{"compound": "CaNi3Al2", "space_group": "P6/mmm, hexagonal", "method": "r²SCAN", "quadrupole coupling size (Ni) [MHz]": 7.55, "highest NQR line (Ni) [MHz]": 3.79, "field gradient Vzz (Al) [×10²¹ V/m²]": -2.40, "field gradient's asymmetry (Al)": 0.00, "quadrupole coupling size (Al) [MHz]": 8.51, "highest NQR line (Al) [MHz]": 2.55}
{"compound": "Pr2NiCoO6", "space_group": "R-3, rhombohedral", "method": "r2SCAN+U", "other spins edge below the valence band top [eV]": 0.72, "other spins edge above the conduction band bottom [eV]": 0.89}
{"compound": "Ca3Ni6As5", "space_group": "Pmmn, orthorhombic", "method": "r²SCAN", "mean Bader basin volume (Ca) [Å³]": 12.8, "mean Bader basin volume (Ni) [Å³]": 13.7, "mean Bader basin volume (As) [Å³]": 21.2}
{"compound": "C4H4IN3", "space_group": "Cmce, orthorhombic", "method": "HSE", "calculated least direct gap [eV]": 3.56, "calculated band gap with spin-orbit coupling [eV]": 3.50, "calculated least direct gap with spin-orbit coupling [eV]": 3.50}
{"compound": "La8Co3Rh", "space_group": "Cm, monoclinic", "method": "r²SCAN", "resistivity times mean free path along worst axis [×10⁻¹⁶ Ω m²]": 46.8}
{"compound": "CeTb2N3", "space_group": "P-3m1, trigonal", "method": "r²SCAN", "volume [Å³/atom]": 15.4}
{"compound": "CoRh2", "space_group": "P4/nmm", "method": "r²SCAN", "magnetisation [T]": 0.77, "spin polarisation at Fermi level [%]": -25}
{"compound": "YCo2Al2", "space_group": "I4/mmm, tetragonal", "method": "r²SCAN", "nearest neighbours (Co–Al) [Å]": 2.34, "nearest neighbours (Y–Co) [Å]": 3.04}
{"compound": "HfZr2TiN", "space_group": "P4/mmm", "method": "r²SCAN", "volume [Å³/atom]": 17.5}
{"compound": "KFe2S2", "space_group": "I4/mmm, tetragonal", "method": "r²SCAN", "electron density of states mass [m_e]": 5.2, "effective density of conduction states at 300 K [per cm³]": 3e+20, "distance to the next conduction band of its spin [eV]": 0.13, "hole mass [m_e]": 1.5, "hole density of states mass [m_e]": 4.4, "effective density of valence states at 300 K [per cm³]": 2.3e+20}
{"compound": "ZrRhPtCu", "space_group": "Pmmm, orthorhombic", "method": "r²SCAN", "field gradient Vzz (Cu) [×10²¹ V/m²]": -2.69, "field gradient's asymmetry (Cu)": 0.04, "quadrupole coupling size (Cu) [MHz]": 14.3, "highest NQR line (Cu) [MHz]": 7.17}
{"compound": "Y2H2TeSe", "space_group": "P-3m1", "method": "r²SCAN", "field gradient Vzz (Y) [×10²¹ V/m²]": 3.89, "field gradient's asymmetry (Y)": 0.00, "field gradient Vzz (H) [×10²¹ V/m²]": -0.41, "field gradient's asymmetry (H)": 0.00, "quadrupole coupling size (H) [MHz]": 0.029, "highest NQR line (H) [MHz]": 0.021}